First-principles data

tetragonal Fe3 Ni2 (P4/mmm) | a learned potential, harmonic, on a structure that the potential relaxed and DFT didn't | minimum optical mode frequency at Γ from a machine-learning force field (MLFF, imaginary modes negative) 58 cm-1 | ML-potential frequency of the top Gamma-point phonon excluding the LO shift 302 cm-1 | lowest phonon frequency at cell-doubling wavevectors from a machine-learning potential (negative if imaginary) 28 cm-1 | frequency of the most unstable phonon mode with a machine-learned interatomic potential (negative, or 0 if all modes are stable) 0 cm-1 | maximum phonon frequency (machine-learning potential) 313 cm-1 | MLIP-predicted mean phonon wavenumber 204 cm-1
orthorhombic Ag1 As1 S1 (Pnma) | a learned potential, harmonic, on a structure that the potential relaxed and DFT didn't | minimum optical mode frequency at Γ from a machine-learning force field (MLFF, imaginary modes negative) -10 cm-1 | ML-potential frequency of the top Gamma-point phonon excluding the LO shift 416 cm-1 | lowest phonon frequency at cell-doubling wavevectors from a machine-learning potential (negative if imaginary) -4 cm-1 | frequency of the most unstable phonon mode with a machine-learned interatomic potential (negative, or 0 if all modes are stable) -10 cm-1 | maximum phonon frequency (machine-learning potential) 421 cm-1
tetragonal Be1 S4 Zn3 (I-42m) | a learned potential, harmonic, on a structure that the potential relaxed and DFT didn't | minimum optical mode frequency at Γ from a machine-learning force field (MLFF, imaginary modes negative) 104 cm-1 | ML-potential frequency of the top Gamma-point phonon excluding the LO shift 535 cm-1 | lowest phonon frequency at cell-doubling wavevectors from a machine-learning potential (negative if imaginary) 76 cm-1 | frequency of the most unstable phonon mode with a machine-learned interatomic potential (negative, or 0 if all modes are stable) 0 cm-1 | maximum phonon frequency (machine-learning potential) 576 cm-1 | MLIP-predicted mean phonon wavenumber 264 cm-1
triclinic Ni1 O3 Ta1 (P-1) | a learned potential, harmonic, on a structure that the potential relaxed and DFT didn't | minimum optical mode frequency at Γ from a machine-learning force field (MLFF, imaginary modes negative) 84 cm-1 | ML-potential frequency of the top Gamma-point phonon excluding the LO shift 774 cm-1 | lowest phonon frequency at cell-doubling wavevectors from a machine-learning potential (negative if imaginary) 28 cm-1 | frequency of the most unstable phonon mode with a machine-learned interatomic potential (negative, or 0 if all modes are stable) 0 cm-1 | maximum phonon frequency (machine-learning potential) 793 cm-1 | MLIP-predicted mean phonon wavenumber 343 cm-1